Computed values

SiI2N(C(CH3)(NCH(CH3)2))(CH(CH3)2) adsorbed on Ni/Si-terminated NiSi(010) (axes b < a < c) / rev-vdW-DF2 (remark: some starts fell apart, so it may be short-lived) / shortest C–Si bond length between adsorbate and surface: 2.06 Å / shortest N–Si bond length between adsorbate and surface: 1.77 Å / minimum Si(ads)-Si(surf) bond distance: 2.33 Å / shortest I–Ni bond length between adsorbate and surface: 2.67 Å / maximum C-C bond length within the adsorbate: 1.54 Å / longest C-N bond length in the adsorbate: 1.52 Å